First-principles data

We ran r²SCAN on a single titanium impurity atom in iridium diboride (space group Pmmn) and found that its heat of solution of Ti on Ir's site is -2.38 eV, its heat of solution of Ti on Ir's site at saturation is 0.96 eV and its change of volume by one atom of Ti on Ir's site is -0.9 Å³.